Simulation summary

1. ReWSe$_2$Te$_2$ (P3m1, trigonal): rev-vdW-DF2 net spin moment 0.04 μ_B/atom
2. VTi$_2$HfO$_8$ (Pmmm, orthorhombic), +5.4% shear strain between [010] and [001]: PBE+U net spin moment 0.08 μ_B/atom